Calculated properties

Task: estimate the result of a mean-field microkinetic model on optB88-vdW//rev-vdW-DF2 (worse than guessing on published processes) for thermal ALD of Ir on Ir(111) from Ir(hfac)(CO)2, then O2, then CH3OH (doses: 10 Pa for 2 s then 100 Pa for 10 s then 100 Pa for 10 s, with 5 s purges, hfac: hexafluoroacetylacetonate) (remark: this model missed its lab check; the model has no sink for the precursor's carbon, so any that stays limits growth; no growth of Ir, with solid C favoured; that may be false, as this functional puts deposition too far uphill).
Answer: net Ir loading per cycle at T = 100 °C 0.00 atoms/nm²